Simulation summary

Formula & Symmetry & Case & Theory & Result \\
\hline
CN3V2Zr2 & Cmmm & on the lattice of Ti2V2CN3 & DFT (r2SCAN) & mean distance to the nearest neighbour 2.046 Å; mean distance from the Zr site to its 6 nearest neighbours 2.096 Å \\
BaMnO8Sb2 & C2/m & on the lattice of BaMnAs2O8 & hybrid DFT (HSE06) & mean distance to the nearest neighbour 1.923 Å; mean distance from the Sb site to its 4 nearest neighbours 1.878 Å \\